Within rev-vdW-DF2, 6-layer MoS2 with AbA BcB AbA BcB AbA BcB stacking (registry given bottom first, anions in caps) (remark: not checked against measurements) is found to have a spacing between the facing atomic planes of layers 1 and 2 (from the bottom) of 3.015 Å, a spacing between the facing atomic planes of layers 2 and 3 (from the bottom) of 3.015 Å, a spacing between the facing atomic planes of layers 3 and 4 (from the bottom) of 3.015 Å, a spacing between the facing atomic planes of layers 4 and 5 (from the bottom) of 3.015 Å and a spacing between the facing atomic planes of layers 5 and 6 (from the bottom) of 3.017 Å.